clean α-Al₂O₃(0001) surface, band of the antisymmetric Al-O stretch of O bonded to three Al and Hf (mixed with the Al-O stretch of O bonded to three Al and Hf; Hf-O stretch of O bonded to three Al and Hf; the lower in wavenumber of 2 such; one mode per cell) at the reacting site before the step HfCl3* → HfCl2* + Cl* (earlier: HfCl4 dissociates at its bond to Cl), slab model with a cell area of 1.4 nm² | rev-vdW-DF2 (remark: such values missed their lab check in r2SCAN+rVV10; other bonds also changed, which the equation doesn't show) | harmonic wavenumber 741 cm-1
cyclo[C(CH₂CH₃)CH₂CH₂CH₂CH₂]* → cyclo[C(CH₂CH₃)CH₂CH₂CH₂CH]* + H* on Al/Ru-terminated RuAl(110) | optB88-vdW//rev-vdW-DF2 (remark: not checked against measurements) | reaction energy (each species adsorbed separately) -0.68 eV
amorphous indium-gallium oxide (3:1 In:Ga), O atom (bonded to 2 In and 1 Ga; 3.49 Å from the defect) at an O vacancy (charge +2; the missing O was bonded to 3 In; nearest metals In at 2.2 Å, In at 2.3 Å, In at 2.4 Å, Ga at 3.6 Å and Ga at 3.8 Å) | HSE06 on r2SCAN geometries (remark: such values missed their lab check; a learned potential made the glass; includes a lasting rearrangement of the glass) | quadrupole coupling C_Q of ¹⁷O 4.20 MHz
elementary step H₂O* → OH* + H* on PF₃-covered Mo(110) with 3.6 preadsorbed PF₃ per nm², periodic surface cell of 1.12 square nanometres | optB88-vdW//rev-vdW-DF2 (remark: not checked against measurements) | reaction energy (each species adsorbed separately) -1.22 eV
4-atom Bi cluster on the bare InP(110) surface, not reacted with the substrate | r2SCAN+rVV10 (remark: this method missed its lab check) | energy of the heaped or upright form less the flat-lying form 0.51 eV
reaction Ni(tmeda)Cl2* + Al(CH3)2* → Ni(tmeda)Cl* + Al(CH3)2Cl* on Ni(111), tmeda: tetramethylethylenediamine | r2SCAN+rVV10//rev-vdW-DF2 (remark: the same calculation in rev-vdW-DF2 missed its lab check; the path may rise further; only an estimate, as no saddle converged; the top lies below the separated reactants or products) | activation barrier from the separately adsorbed reactants -0.13 eV
InAs:Sn (F-43m, N_Sn = 5.6×10²⁰ cm⁻³, 3.12% of As sites), ordered neutral dopants, r2SCAN+rVV10 lattice parameters of the pristine host, spin-orbit coupling neglected | r2SCAN meta-GGA (remark: not checked against measurements) | Fermi level below the valence band edge 0.147 eV | Fermi level below the conduction band edge 0.181 eV
initially bare anatase TiO2(001), after adsorbing 1.6 HBr per nm², 1.28 nm² cell | r2SCAN+rVV10 (remark: a rebuilt layer, which a real surface needn't reach; the starting surface has a lower form) | highest occupied level of the slab's upper half (relative to vacuum) -7.74 eV | lowest unoccupied level of the slab's upper half (relative to vacuum) -5.41 eV
Ta (Im3̄m), Br–vacancy complex, vacancies in thermal equilibrium, HBr and H₂ partial pressures of 1 bar each, neglecting compound formation | r2SCAN+rVV10 on rescaled r2SCAN geometries (remark: not checked against measurements) | log10 of the solubility in Br atoms per host atom (100 °C) -35.8 | log10 of the solubility in Br atoms per host atom (400 °C) -21.3 | log10 of the solubility in Br atoms per host atom (800 °C) -14.5
O interstitial near the amorphous SiO₂/amorphous InGaZnO₄ interface, 4.7 Å from interface 1 on the amorphous InGaZnO₄ side, bonds to 1 In, 1 O, 1 Zn in charge state +2 and to 1 Ga, 1 In, 1 Zn in charge state -2 | HISS (remark: one site in one model; a metastable level in HSE06; not converged with the cell's size; the same calculation in HSE06 missed its lab check) | transition level above valence band of amorphous InGaZnO4 (-1/-2) 1.79 eV
S in place of one Ti atom 5.1 Å below the Si/Ti-terminated Ti5Si3(0001) surface, S relaxes off the site | BEEF-vdW on rescaled rev-vdW-DF2 geometries (remark: the same calculation in rev-vdW-DF2 missed its lab check on pure metals) | substitution energy (S taken from gaseous H2S minus H2, Ti returned to solid Ti) 0.60 eV
otherwise Cl-passivated Ge(001)-2×1 surface, reaction GeCl4(g) → GeCl3* + Cl* (dissociative adsorption) at the two atoms of one dimer (bare Ge and bare Ge), 2.56 nm² simulation cell | transition-state theory on RPBE//r2SCAN+rVV10 (remark: r2SCAN+rVV10 missed its lab check on barriers) | log10 of the rate of crossing the barrier in s⁻¹ (from the gas at 1 Torr, per free site, 300 °C) -7.4 | log10 of the rate of crossing the barrier in s⁻¹ (from the gas at 1 Torr, per free site, 400 °C) -6.1 | log10 of the rate of crossing the barrier in s⁻¹ (from the gas at 1 Torr, per free site, 500 °C) -5.1
bare bixbyite In2O3(111), Cl atom (bonded to 2 In of the surface) of reacted SiH2Cl2 (split into ClH2Si (on O) and Cl (on In)), coverage 0.56 per nm² | r2SCAN ΔSCF on r2SCAN+rVV10 geometries (remark: not checked against measurements; other products may be lower) | core-level Cl 2p3/2 binding-energy shift (relative to Cl bonded to Si in gaseous SiH2Cl2) -3.08 eV | initial-state part of the Cl 2p3/2 shift (relative to Cl bonded to Si in gaseous SiH2Cl2) -1.06 eV | final-state (screening) part of the Cl 2p3/2 shift (relative to Cl bonded to Si in gaseous SiH2Cl2) -2.02 eV
amorphous multicomponent oxide with In, Ga and Zn cations in a mole ratio of 2:3:1, O atom (bonded to 4 Ga; 2.63 Å from the defect) at an O vacancy (charge 0; the missing O was bonded to 1 In, 2 Ga and 1 Zn; nearest metals In at 1.6 Å, Ga at 1.7 Å, Ga at 2.3 Å, Zn at 2.8 Å and Ga at 3.4 Å) | r2SCAN meta-GGA (remark: such values missed their lab check; a learned potential made the glass; the sign means little, as η is near 1) | quadrupole coupling C_Q of ¹⁷O 3.44 MHz | field-gradient asymmetry η 0.99
amorphous multicomponent oxide with In, Ga and Zn cations in a mole ratio of 3:1:1, Zn atom (neighbours O at 2.11, 2.14, 2.15, 2.23 and 2.26 Å; H at 1.80 Å; nearest metal Zn at 3.10 Å; 1.8 Å from the defect) at an O vacancy holding one H (charge -1; as H on metal; the missing O was bonded to 2 In, 1 Ga and 1 Zn; nearest metals Zn at 2.0 Å, Ga at 2.1 Å, In at 2.3 Å, In at 2.5 Å and In at 3.2 Å) | r2SCAN ΔSCF (remark: not checked against measurements; a learned potential made the glass; it may ionize in a larger cell; metals trap two of the electrons, and in HSE06 such forms are almost never as stable as charge +1; without the cell's charged background, about 0.2 eV higher per unit of positive charge) | core-level Zn 2p binding-energy shift (relative to its element's mean in the defect-free film) 0.00 eV
gas-phase reaction Zr(tBu)(OMe)3 → Zr(OMe)3 + tBu | a collision-limit estimate on r2SCAN-D4//PBE0-D3(BJ) (remark: not checked against measurements) | log10 of an upper bound on the high-pressure rate constant in s⁻¹ (300 °C) -0.1
aqueous-phase scission of the germanium–oxygen bond in Ge(OH)₃-OGe(OH)₃ (a molecular model for GeO₂) by H₃PO₄, extra explicit waters: 3, etchant: 1 M, mechanism: associative | r2SCAN-D4/SMD//B3LYP-D4 (remark: this method missed its lab check) | Gibbs energy of the product complex relative to the separated reactants (25 °C) -0.6 kJ/mol
4H-SiC, pair made of a vanadium atom occupying a Si lattice site and a Si-on-C antisite defect, 4H polytype, charge -1, spin 1, on the quasi-cubic site of C and the quasi-cubic site of Si, about C3v symmetry, nucleus: Si with 4 C at 1.89 to 1.91 Å, 4.33 Å from the atom with the most spin | PBEsol on HSE06 geometries | net spin on the atom (in its Voronoi cell) 0.010 electrons
C on O's site with added H near the interface of amorphous Al2O3 on amorphous InGa3Zn2O8, 1.8 Å into the amorphous InGa3Zn2O8 from interface 1 | HSE06 hybrid DFT (remark: one site in one model; the passivant doesn't stay bonded at the defect; its depth differs with its charge; this method missed its lab check) | isotropic Ga-69 hyperfine coupling of the atom with the most spin (charge state +4) 3357.5 MHz
ligand-exchange pathway from Ni(CH₂CHCH₂)₂ + GeH₄ to NiH(CH₂CHCH₂) + GeH₃CH₂CHCH₂ in the gas phase | ωB97M-V//ωB97X-D3(BJ) (remark: not checked against measurements) | reaction enthalpy at 298 K 145.3 kJ/mol | Gibbs energy of reaction at 100 °C and 1 bar 121.4 kJ/mol | Gibbs energy of reaction at 200 °C and 1 bar 115.1 kJ/mol | Gibbs energy of reaction at 300 °C and 1 bar 108.9 kJ/mol | Gibbs energy of reaction at 400 °C and 1 bar 102.7 kJ/mol
2H-MoS2 (P63/mmc), Pd on Mo's site | HSE06 hybrid DFT (remark: a less sure level; a lower state may be missing) | zero phonon line (electron capture at charge 0) 0.79 eV | classical barrier to nonradiative capture (electron capture at charge 0) 0.79 eV | emission peak if radiative (electron capture at charge 0) 0.65 eV
polar orthorhombic (Pca21) Hf₀.₅Zr₀.₅O₂ with K on 6.25% of the cation sites and compensating vacancies on 4.69% of the O sites, 0 GPa, Hf₁₅Zr₁₅K₂O₆₁ quasirandom supercell, single configuration | r2SCAN+rVV10 (remark: a more distorted form of the stress-free polar phase is lower) | mean Bader charge of K 0.81 e | mean Bader charge of Hf 2.72 e | mean Bader charge of Zr 2.67 e | mean Bader charge of O -1.35 e
Nb₄N₃ (I4/mmm), V solute, rich limits from the elemental reference phases or the onset of spontaneous vacancy formation, neglecting secondary compound phases | r2SCAN meta-GGA (remark: not checked against measurements) | equilibrium activation energy of diffusion as an interstitial, from its most stable site (Nb-rich) 7.70 eV | equilibrium activation energy of diffusion as an interstitial, from its most stable site (N-rich) 9.32 eV
inward hopping of P at the Pd (111) facet, 1.7 P atoms/nm², from the lowest-energy site within 2.15 Å below the surface to the lowest-energy site at a depth of 2.15–4.3 Å | BEEF-vdW on rescaled rev-vdW-DF2 geometries (remark: not checked against measurements) | overall barrier (without zero-point energy) 2.80 eV
amorphous In-Ga-Zn oxide (In:Ga:Zn = 2:1:2), O atom (bonded to 2 In and 1 Zn; 3.59 Å from the defect) at interstitial H (charge -1; as H on metal; nearest metals Zn at 1.7 Å, Zn at 1.8 Å, In at 3.0 Å, Ga at 3.0 Å and In at 3.2 Å) | HSE06 on r2SCAN geometries (remark: such values missed their lab check; a learned potential made the glass; usually not the lowest form at this charge) | quadrupole coupling C_Q of ¹⁷O 6.05 MHz
monoclinic HfO₂, nearest-neighbor Ti_Hf–Sc_Hf pair, charge 0, spin 1/2, about C1 symmetry, nucleus: Sc with 7 O at 2.12 to 2.32 Å, part of the defect, 2.19 Å from the atom with the most spin | HSE06 hybrid DFT (remark: transition-metal guests' couplings missed their lab check; a lower, rearranged state exists) | isotropic ⁴⁵Sc hyperfine coupling a -12.3 MHz | axial ⁴⁵Sc hyperfine coupling b (A∥ = a + 2b) 0.47 MHz
amorphous InGaZnO₄ generated with a cooling rate of 270 K/ps, Zn atom (neighbours O at 1.91, 1.99 and 2.03 Å; H at 1.70 Å; nearest metal Zn at 2.87 Å; 1.7 Å from the defect) at an O vacancy holding one H (charge -1; as H on metal; the missing O was bonded to 1 In, 1 Ga and 2 Zn; nearest metals Ga at 1.7 Å, Zn at 1.9 Å, In at 2.1 Å, Zn at 2.2 Å and Zn at 3.4 Å) | LAK on r2SCAN geometries (remark: such values missed their lab check; a learned potential made the glass; metals trap two of the electrons, and in HSE06 such forms are almost never as stable as charge +1) | quadrupole coupling C_Q of ⁶⁷Zn 20.9 MHz | field-gradient asymmetry η 0.51
coherent, periodic (111) multilayer of perovskite-phase BaTiO₃ and BaSnO₃, period of 2 + 2 cation planes, relaxed to zero stress, R3̄m, pseudocubic frame with a ≤ b ≤ c | DFT-LDA (remark: the same calculation in PBEsol on the r2SCAN+rVV10 structure missed its lab check) | optical permittivity along a 5.42 | optical permittivity along b 5.42 | optical permittivity along c 5.42
aqueous conversion of [Co(C2H3O2)2(H2O)4]⁺ (octahedral, singlet, ligand bound by 2 carboxyl O) to [Co(C2H3O2)2(H2O)3]⁺ (octahedral, singlet, ligand bound by 3 carboxyl O), balanced by liquid water; ligand, in any protonation state: acetate | r2SCAN-D4/SMD//B3LYP-D4 with no outer waters (remark: not checked against measurements) | standard Gibbs energy change at 25 °C 7.2 kJ/mol
reaction SiCl* + H* → HCl* + Si* on Si-terminated tetragonal WSi2(112) precovered with 14.5 O per nm², periodic surface cell of 1.24 square nanometres | RPBE//rev-vdW-DF2 (remark: the layer has a lower arrangement that the search missed; the barrier may be too high, as the path starts above the reactants' lowest state; the surface itself rearranges; the layer rearranges into a higher form than its reference, and a lower one may exist; may include a further rebuilding of the surface; the clean surface was searched harder than the layer) | energy of the transition state less that on the clean surface, both relative to the gas 2.27 eV
the gas-phase abstraction SiH(CH3)3 + NH2 → SiH(CH2)(CH3)2 + NH3 | ωB97X-D3(BJ) | reaction entropy at 298 K and 1 bar 16.1 J/(mol K) | zero-point contribution to the reaction enthalpy 3.7 kJ/mol
free-standing (001) slab of polar orthorhombic (Pca21) Hf₀.₅Zr₀.₅O₂ with 3 cation layers, polar c axis, alternating Hf/Zr planes, (1×2) surface cell, 1 O²⁻ added to the positive face and as many removed from the negative face per 53 Å² | LDA on r2SCAN+rVV10 geometries (remark: not checked against measurements; it may have no barrier to the lower form; only metastable) | surface energy (mean of both faces) 2.1 J/m² | energy relative to the bulk monoclinic (P21/c) phase 1217.1 meV per cation | vacuum level at the polarization's positive face minus that at its negative face 0.68 eV